Computed values

Calculations on a (10-1) slab of X1-gadolinium oxyorthosilicate with r2SCAN yield a surface energy γ of 0.87 J/m2.

Calculations on a (102) slab of tetragonal Ge1 O8 Th3 in I-42m with r2SCAN yield a surface energy γ of 1.17 J/m2.

Calculations on a (11-20) slab of rhombohedral Rh3 Ti4 in R-3 with r2SCAN yield a surface energy γ of 1.93 J/m2.

With r2SCAN, we obtain for a (10-13) slab of hexagonal Au1 Sc1 Si1 in P-6m2 a surface energy γ of 1.47 J/m2.

With r2SCAN, we obtain for a (010) slab of monoclinic Ga1 Mn1 Nd2 O6 in P21/c a surface energy γ of 1.14 J/m2.

Calculations on the (103) surface of HgSnAs2 in I-42d with r2SCAN+rVV10 yield a surface energy γ of 0.57 J/m2.

With r2SCAN, we obtain for a (101) slab of tetragonal Hf1 Pd5 Si1 in P4/mmm a surface energy γ of 1.80 J/m2.

Calculations on a (10-12) slab of trigonal Cs2 S6 Sb2 Sn1 in P-3 with r2SCAN yield a surface energy γ of 0.22 J/m2.